{"formula": "β-Si3N4", "case": "Si-site vacancy (VSi), q = 0, S = 1, approx. Cs point group", "xc": "r²SCAN on HSE06 geometries", "total spin-up minus spin-down population of the N atoms [electrons]": 1.99, "total spin-up minus spin-down population of the Si atoms [electrons]": 0.01}